Calculated properties

When the (110) Cu2 Zn1 Zr1 surface (Fm-3m, no. 225) (4.3 Å thick film) is calculated with r2SCAN+D3(BJ), the specific surface energy is 2.0 J m-2. We ran optPBE-vdW on the (100) As1 Ga1 In1 P1 surface (Pmm2, no. 25) (10.1 Å thick film) (remark: doubtful: it includes the strain energy of another functional's geometry) and found that its specific surface energy is 0.6 J m-2. When the (10-10) ordered Ta0.5Nb0.5N surface (P-62m, no. 189) (10.3 Å thick film) is calculated with r2SCAN+SOC (remark: doubtful: it includes the strain energy of another functional's geometry), the specific surface energy is 3.3 J m-2. When the (100) Cs1 Li2 Sb1 surface (Pmmn, no. 59) (14.3 Å thick film) is calculated with LDA (remark: doubtful: it includes the strain energy of another functional's geometry), the specific surface energy is 0.6 J m-2.